Q: What does r²SCAN0 give for LiCuSc<sub>2</sub>Se<sub>4</sub> in I-42m, No. 121 (shear strain of +3.6% between the [100] and [001] directions)?
A: The calculated direct gap E<sub>g</sub>,dir is 3.502 eV.

Q: What does r2SCAN meta-GGA give for Sc<sub>3</sub>GaO in P6<sub>3</sub>/mmc, No. 194?
A: The ΔE<sub>f</sub> is -1.61 eV atom⁻¹.

Task: estimate the r2SCAN meta-GGA result for CrWCu<sub>2</sub>Al<sub>2</sub> in P4mm, No. 99.
Answer: cell volume per atom 13.2 Å³ per atom

Task: estimate the HSE06 hybrid DFT result for MgYAu2Zn2 in P-3m1.
Answer: single-crystal elastic constant C33 100.8 GPa, single-crystal elastic constant C44 23.63 GPa, ν<sub>VRH</sub> 0.342, polycrystalline P-wave velocity 3.672 km s⁻¹, aggregate shear-wave velocity V<sub>S</sub> 1.798 km s⁻¹ and Θ<sub>D</sub> (elastic) 224.4 K